DD-RSH-CAM gives potassium substituting for germanium in ordered GeSe0.25S0.75 in P-1 (ordered alloy, Wyckoff position 2i, coordinated by 3 S at an average distance of 2.44 Å) a r_min(K–S), charge state q = -1 of 2.97 angstrom and a magnitude of the K displacement from its lattice site for defect charge -1 of 0.45 angstrom.